compound & space group & system & functional & result & lab value \\
\hline
Ga2GeSbAs & Imm2 & - & HSE06 hybrid DFT & computed least direct gap 0.69 eV & - \\
β-AgI & P63mc & - & r2SCAN meta-GGA & density 5.48 g/cm³; energy above competing phases -82 meV/atom; cohesive energy 2.37 eV/atom & density = 5.69 g/cm³ (iodargyrite, measured specific gravity); AgI (phase not stated): cohesive energy = 108.3 kcal/mol \\
tetragonal mercury cadmium beryllium telluride (HgCdBe$_2$Te$_4$) & I$\bar{4}$2m & carriers: holes & PBEsol, with HSE06's band energies & acoustic phonons' share of the holes' resistance, to the nearest 5% 0.00 %; holes' density-of-states mass on HSE06's bands 0.25 mₑ & - \\
γ-cesium lead chloride & - & - & r2SCAN+rVV10 & energy of formation -1.83 eV/atom & - \\
Tl2HgS4 & P-42m & - & r2SCAN+rVV10 & bulk modulus 35 GPa & - \\
BaO & P63/mmc & - & r2SCAN meta-GGA & volume 24.9 Å³/atom & - \\
monoclinic thallium iodide (TlI$_2$) & P2$_1$/c & - & r2SCAN+rVV10 & density 6.01 g/cm³; energy above competing phases 51 meV/atom; cohesive energy 2.17 eV/atom & - \\
Ni2TiTe2 & Pmma & - & r2SCAN meta-GGA & volume 20.5 Å³/atom & - \\
tetragonal HgAl$_2$SiSb$_4$ & I$\bar{4}$2m & - & r2SCAN meta-GGA & net moment 0.00 μB/atom & - \\
cubic promethium palladium arsenide (Pm$_3$Pd$_{20}$As$_6$) & Fm$\bar{3}$m & - & r2SCAN meta-GGA & density 10.21 g/cm³; energy above competing phases 0 meV/atom; states at Fermi level 0.41 per eV per atom & - \\
rhombohedral copper beryllium cobalt oxide (CuBe$_4$CoO$_6$) & R$\bar{3}$m & temperature: 300 & r2SCAN+U & lattice thermal conductivity in its best direction at 300 K by the Boltzmann equation in r2SCAN+U 163.57 W/(m K); mean lattice thermal conductivity with one isotope of each element at 300 K by the Boltzmann equation in r2SCAN+U 125.90 W/(m K); share of the heat-carrying phonons' scattering that is by four-phonon collisions at 300 K by the Boltzmann equation in r2SCAN+U 5.9 %; free path beyond which half of the heat is carried at 300 K by the Boltzmann equation in r2SCAN+U 75.5 nm; lattice thermal conductivity along a at 300 K by the Boltzmann equation in r2SCAN+U 163.57 W/(m K); lattice thermal conductivity along b at 300 K by the Boltzmann equation in r2SCAN+U 163.57 W/(m K) & - \\
orthorhombic BaHgGeTe$_4$ & Ama2 & temperature: 300 & r2SCAN meta-GGA & lattice thermal conductivity along c at 300 K by the Boltzmann equation in r2SCAN 0.51 W/(m K) & - \\
hexagonal scandium beryllium boride (Sc$_2$BeB$_3$) & P6/mmm & - & r2SCAN meta-GGA & density 3.33 g/cm³; energy above competing phases 86 meV/atom; cohesive energy 5.70 eV/atom; states at Fermi level 0.35 per eV per atom & - \\
tetragonal silver gallium phosphide (AgGaP$_4$) & P4$_1$ & temperature: 300 & Boltzmann equation in PET-MAD, on a structure that the potential relaxed and DFT didn't & share of the lattice thermal conductivity that is tunnelling between modes at 300 K by the Boltzmann equation in a learned potential 2.06 %; share of the heat-carrying phonons' scattering that is by four-phonon collisions at 300 K by the Boltzmann equation in a learned potential 6.1 %; free path beyond which half of the heat is carried at 300 K by the Boltzmann equation in a learned potential 139.0 nm; lattice thermal conductivity along a at 300 K by the Boltzmann equation in a learned potential 5.11 W/(m K); lattice thermal conductivity along b at 300 K by the Boltzmann equation in a learned potential 5.11 W/(m K); lattice thermal conductivity along c at 300 K by the Boltzmann equation in a learned potential 4.13 W/(m K) & - \\
monoclinic K$_2$AlOHF$_5$ & P2 & - & r2SCAN meta-GGA & density 2.61 g/cm³; energy above competing phases 72 meV/atom; cohesive energy 4.40 eV/atom & - \\
rhombohedral Li$_7$MgCu$_4$Ge$_3$Si & R3m & - & r2SCAN+rVV10 & density 4.56 g/cm³; energy above competing phases 23 meV/atom; cohesive energy 3.21 eV/atom; states at Fermi level 0.24 per eV per atom & - \\